First-principles data

* pristine C54 TiSi₂(001), Mo atom (bonded to 2 O and 2 Cl, and to 2 Si and Ti of the surface) of intact adsorbed MoO2Cl2, surface concentration Γ = 0.64 nm⁻²: r2SCAN+rVV10 (remark: the thin slab distorts; the surface is metastable, as it has a lower form; partly dissociated, with a bond stretched by over 18%; at best metastable, as a reacted form is lower) adsorbate–surface Mo–Ti bond length 3.05 angstrom, height h above the top non-H atom of the adsorbate-free slab 1.8 angstrom